DFT results

r2SCAN run on amorphous InGaZnO4 with a low mass density of 5.53 g cm⁻³, In atom (neighbours O at 2.07, 2.10, 2.15, 2.16, 2.23 and 2.53 Å; nearest metal Ga at 2.96 Å; 4.64 Å from the defect) at an O vacancy (charge +1; the missing O was bonded to 2 In and 1 Ga; nearest metals In at 1.9 Å, In at 2.2 Å, Ga at 2.9 Å, Ga at 3.2 Å and Zn at 3.2 Å) (remark: a learned potential made the glass; this form is never the stable one in HSE06) finished: atomic s spin population ρs in the PAW sphere = 0.002 electrons, p-electron spin moment of the atom within its PAW sphere = 0.001 electrons, d contribution to the atomic spin moment inside the PAW sphere = 0.001 electrons
HSE06 on r2SCAN geometries run on amorphous indium gallium zinc oxide with an atomic ratio of In:Ga:Zn = 1:3:6, Zn atom (neighbours O at 1.89, 1.96 and 1.97 Å; nearest metal Zn at 2.58 Å; 1.96 Å from the defect) at an O vacancy holding one H (charge 0; as H on metal; the missing O was bonded to 4 Zn; nearest metals Zn at 2.0 Å, Zn at 2.0 Å, Zn at 2.0 Å, Zn at 2.2 Å and Zn at 3.2 Å) (remark: a learned potential made the glass; it may ionize in a larger cell; this form is never the stable one in HSE06) finished: atomic s spin population ρs in the PAW sphere = 0.063 electrons, p-electron spin moment of the atom within its PAW sphere = 0.056 electrons, d contribution to the atomic spin moment inside the PAW sphere = 0.010 electrons
r2SCAN run on amorphous indium gallium zinc oxide with an atomic ratio of In:Ga:Zn = 5:1:6, Zn atom (neighbours O at 1.95, 2.07 and 2.17 Å; H at 1.65 Å; nearest metal Zn at 2.80 Å; 1.65 Å from the defect) at an O vacancy holding one H (charge 0; as H on metal; the missing O was bonded to 1 In and 3 Zn; nearest metals Zn at 1.9 Å, Zn at 2.0 Å, In at 2.2 Å, Zn at 2.2 Å and Zn at 3.1 Å) (remark: a learned potential made the glass; it may ionize in a larger cell; this form is never the stable one in HSE06) finished: atomic s spin population ρs in the PAW sphere = 0.023 electrons, p-electron spin moment of the atom within its PAW sphere = 0.034 electrons, d contribution to the atomic spin moment inside the PAW sphere = 0.006 electrons
r2SCAN run on In-Zn-O in the amorphous phase (In:Zn at. ratio 1:3), O atom (neighbours Zn at 1.96 Å (which has 4 O), Zn at 1.99 Å (5 O), Zn at 2.00 Å (4 O), In at 2.34 Å (6 O); 3.44 Å from the defect) at an O vacancy (charge +1; the missing O was bonded to 2 In and 2 Zn; nearest metals Zn at 1.8 Å, Zn at 2.3 Å, In at 2.4 Å, In at 2.6 Å and Zn at 2.8 Å) (remark: a learned potential made the glass; it may ionize in a larger cell; this form is never the stable one in HSE06) finished: atomic s spin population ρs in the PAW sphere = 0.005 electrons, p-electron spin moment of the atom within its PAW sphere = 0.041 electrons
HSE06 on r2SCAN geometries run on amorphous indium gallium zinc oxide with an atomic ratio of In:Ga:Zn = 2:1:2, H atom (neighbours Zn at 1.78 Å (which has 4 O), In at 2.18 Å (4 O); nearest O at 2.37 and 2.42 Å) with the most spin in its sphere at an O vacancy holding two H (charge +1; as two H on metals; the missing O was bonded to 3 In and 1 Zn; nearest metals In at 2.0 Å, Zn at 2.1 Å, In at 2.3 Å, In at 2.5 Å and Zn at 3.6 Å) (remark: a learned potential made the glass; the structure isn't a minimum in HSE06; this form is never the stable one in HSE06) finished: atomic s spin population ρs in the PAW sphere = 0.231 electrons
HSE06 on r2SCAN geometries run on amorphous indium gallium zinc oxide with an atomic ratio of In:Ga:Zn = 5:1:3, O atom (neighbours In at 2.00 Å (which has 5 O), In at 2.04 Å (5 O), In at 2.09 Å (6 O); 2.96 Å from the defect) at an O vacancy (charge +1; the missing O was bonded to 3 In and 1 Zn; nearest metals Zn at 1.8 Å, In at 2.2 Å, In at 2.3 Å, In at 2.5 Å and In at 3.6 Å) (remark: a learned potential made the glass; it may ionize in a larger cell; this form is never the stable one in HSE06) finished: atomic s spin population ρs in the PAW sphere = 0.005 electrons, p-electron spin moment of the atom within its PAW sphere = 0.042 electrons
LAK on r2SCAN geometries run on amorphous indium gallium zinc oxide with an atomic ratio of In:Ga:Zn = 3:1:2, Zn atom (neighbours O at 1.93, 1.99, 2.02 and 2.10 Å; H at 1.90 Å; nearest metal Zn at 2.89 Å; 1.9 Å from the defect) at interstitial H (charge 0; as H on metal; nearest metals Zn at 1.7 Å, Zn at 1.9 Å, In at 2.7 Å, Ga at 3.1 Å and In at 3.3 Å) (remark: a learned potential made the glass; the structure isn't a minimum in HSE06; this form is never the stable one in HSE06) finished: atomic s spin population ρs in the PAW sphere = -0.009 electrons, p-electron spin moment of the atom within its PAW sphere = -0.001 electrons, d contribution to the atomic spin moment inside the PAW sphere = 0.041 electrons
LAK on r2SCAN geometries run on Ga-Zn-O in the amorphous phase (Ga:Zn at. ratio 1:5), O atom (neighbours Zn at 1.98 Å (which has 4 O), Zn at 2.04 Å (3 O), Zn at 2.06 Å (4 O), Zn at 2.09 Å (4 O); 3.1 Å from the defect) at an O vacancy holding one H (charge 0; as H on metal; the missing O was bonded to 2 Ga and 1 Zn; nearest metals Ga at 1.9 Å, Ga at 2.0 Å, Ga at 2.5 Å, Zn at 2.5 Å and Zn at 3.1 Å) (remark: a learned potential made the glass; this form is never the stable one in HSE06) finished: atomic s spin population ρs in the PAW sphere = 0.011 electrons, p-electron spin moment of the atom within its PAW sphere = 0.135 electrons
HSE06 on r2SCAN geometries run on In-Zn-O in the amorphous phase (In:Zn at. ratio 1:2), H atom (neighbours Zn at 1.66 Å (which has 3 O), In at 2.18 Å (5 O); nearest O at 2.35 and 2.47 Å) with the most spin in its sphere at interstitial H (charge 0; as H on metal; nearest metals Zn at 1.7 Å, In at 2.2 Å, Zn at 2.3 Å, Zn at 2.7 Å and In at 3.2 Å) (remark: a learned potential made the glass; the structure isn't a minimum in HSE06; this form is never the stable one in HSE06) finished: atomic s spin population ρs in the PAW sphere = 0.239 electrons
r2SCAN run on Ga-Zn-O in the amorphous phase (Ga:Zn at. ratio 2:1), Ga atom (neighbours O at 1.87, 1.91 and 1.95 Å; nearest metal Ga at 3.17 Å; 1.51 Å from the defect) with the most spin in its sphere at an O vacancy (charge +1; the missing O was bonded to 2 Ga and 1 Zn; nearest metals Ga at 1.5 Å, Zn at 2.3 Å, Ga at 2.4 Å, Ga at 3.0 Å and Ga at 3.1 Å) (remark: a learned potential made the glass; this form is never the stable one in HSE06) finished: atomic s spin population ρs in the PAW sphere = 0.159 electrons, p-electron spin moment of the atom within its PAW sphere = 0.112 electrons, d contribution to the atomic spin moment inside the PAW sphere = 0.004 electrons
r2SCAN run on Ga-Zn-O in the amorphous phase (Ga:Zn at. ratio 5:1), Zn atom (neighbours O at 1.96, 1.97, 1.98 and 2.06 Å; H at 1.85 Å; nearest metal Ga at 2.96 Å; 1.85 Å from the defect) at an O vacancy holding one H (charge 0; as H on metal; the missing O was bonded to 2 Ga and 1 Zn; nearest metals Ga at 1.6 Å, Ga at 1.8 Å, Zn at 2.2 Å, Ga at 2.9 Å and Ga at 3.1 Å) (remark: a learned potential made the glass; it may ionize in a larger cell; this form is never the stable one in HSE06) finished: atomic s spin population ρs in the PAW sphere = 0.007 electrons, p-electron spin moment of the atom within its PAW sphere = 0.007 electrons, d contribution to the atomic spin moment inside the PAW sphere = 0.008 electrons
r2SCAN run on amorphous indium gallium zinc oxide with an atomic ratio of In:Ga:Zn = 1:2:1, In atom (neighbours O at 2.07, 2.08, 2.12, 2.14 and 2.18 Å; nearest metal Zn at 2.87 Å; 5.19 Å from the defect) at an O vacancy holding one H (charge 0; as H on metal; the missing O was bonded to 1 In and 2 Ga; nearest metals Ga at 1.9 Å, In at 2.6 Å, Ga at 2.7 Å, In at 3.0 Å and In at 3.6 Å) (remark: a learned potential made the glass; this form is never the stable one in HSE06) finished: atomic s spin population ρs in the PAW sphere = 0.001 electrons, p-electron spin moment of the atom within its PAW sphere = 0.002 electrons, d contribution to the atomic spin moment inside the PAW sphere = 0.003 electrons
LAK on r2SCAN geometries run on amorphous indium gallium zinc oxide with an atomic ratio of In:Ga:Zn = 4:2:3, H atom (neighbours Zn at 1.72 Å (which has 4 O), In at 2.38 Å (5 O); nearest O at 2.33 and 2.63 Å) with the most spin in its sphere at interstitial H (charge 0; as H on metal; nearest metals Zn at 1.7 Å, In at 2.4 Å, Zn at 3.0 Å, In at 3.2 Å and Zn at 3.2 Å) (remark: a learned potential made the glass; the structure isn't a minimum in HSE06; this form is never the stable one in HSE06) finished: atomic s spin population ρs in the PAW sphere = 0.219 electrons
LAK on r2SCAN geometries run on amorphous indium gallium zinc oxide with an atomic ratio of In:Ga:Zn = 2:3:1, O atom (neighbours Ga at 1.83 Å (which has 4 O), Zn at 1.93 Å (5 O), In at 2.09 Å (4 O); 3.13 Å from the defect) at an O vacancy (charge +1; the missing O was bonded to 3 In; nearest metals In at 2.0 Å, In at 2.1 Å, In at 2.5 Å, Zn at 3.4 Å and Ga at 3.5 Å) (remark: a learned potential made the glass; this form is never the stable one in HSE06) finished: atomic s spin population ρs in the PAW sphere = 0.004 electrons, p-electron spin moment of the atom within its PAW sphere = 0.053 electrons
LAK on r2SCAN geometries run on Ga-Zn-O in the amorphous phase (Ga:Zn at. ratio 1:1), O atom (neighbours Ga at 1.82 Å (which has 3 O), Ga at 1.88 Å (4 O), Zn at 2.04 Å (4 O); 3.07 Å from the defect) at an O vacancy (charge +1; the missing O was bonded to 2 Ga and 1 Zn; nearest metals Ga at 1.9 Å, Zn at 2.2 Å, Ga at 2.9 Å, Ga at 3.0 Å and Ga at 3.6 Å) (remark: a learned potential made the glass; this form is never the stable one in HSE06) finished: atomic s spin population ρs in the PAW sphere = 0.006 electrons, p-electron spin moment of the atom within its PAW sphere = 0.084 electrons
HSE06 on r2SCAN geometries run on amorphous indium gallium zinc oxide with an atomic ratio of In:Ga:Zn = 1:4:1, Ga atom (neighbours O at 1.85, 1.87, 1.88 and 1.95 Å; nearest metal Ga at 2.93 Å; 5.34 Å from the defect) at an O vacancy (charge +1; the missing O was bonded to 3 Ga; nearest metals Ga at 1.8 Å, Ga at 2.4 Å, Ga at 2.8 Å, Ga at 2.9 Å and Ga at 3.1 Å) (remark: a learned potential made the glass; this form is never the stable one in HSE06) finished: atomic s spin population ρs in the PAW sphere = 0.002 electrons, p-electron spin moment of the atom within its PAW sphere = 0.002 electrons, d contribution to the atomic spin moment inside the PAW sphere = 0.000 electrons